TaSiC2 (space group P3m1), neutral C vacancy defect (Vac_C) (site 6 of 6), 36 atoms per supercell, pure elements as reference; rVV10 (remark: doubtful: it includes the strain energy of another functional's geometry); formation energy: 1.01 eV
TiSnSiO6 (space group P1); PBEsol; formation energy: -2.44 eV/atom
chalcopyrite CdGeP2 (space group I-42d), (110) slab, slab thickness = 6.1 Å; HSE06@PBE; calculated band gap: 1.18 eV [experiment: bulk CdGeP2 (chalcopyrite, I-42d): band gap = 1.8 eV (298 K)]
ScTaMnCo (space group P4mm), (110) slab, slab thickness = 6.5 Å; PBEsol (remark: doubtful); surface energy: 2.49 J/m2
AlIn2Ga3As6 (space group P31m), (10-10) surface, 18.4 Å film; HSE06@PBE; calculated band gap: 1.33 eV
Ge3Si3N8 (space group Imm2), neutral N vacancy defect (Vac_N) (site 3 of 4), 28 atoms per supercell, pure elements as reference; revPBE (remark: doubtful: it includes the strain energy of another functional's geometry); formation energy: 2.77 eV
WMoS2Se2 (space group Pm), freestanding sheet, 2L; r2SCAN+rVV10 (remark: doubtful); ionization potential: 5.98 eV
In2GaSbAs2 (space group P3m1), (11-20) slab, slab thickness = 4.4 Å; HSEsol; calculated smallest direct gap: 2.137 eV
CdHgTe2 (space group P3m1), (11-20) slab, slab thickness = 9.1 Å; LDA; electron affinity: 4.21 eV
TiNbSi4 (space group Amm2), neutral Ti antisite on the Nb site (Ti_Nb), 30 atoms per supercell, pure elements as reference; SevenNet-l3i5 (machine-learned potential); formation energy: -0.24 eV
TiNiCu (space group I4mm), neutral Ti antisite on the Cu site (Ti_Cu), 27-atom supercell; PBE; mean outward shift of the defect site's first shell of neighbours: 0.038 Å; largest shift of a host atom: 0.214 Å
LiVO2 (space group R-3m); PBEsol; density of states within about 0.2 eV of the Fermi level: 0.530 states/eV per atom; mean Fermi velocity: 2.887 10⁵ m/s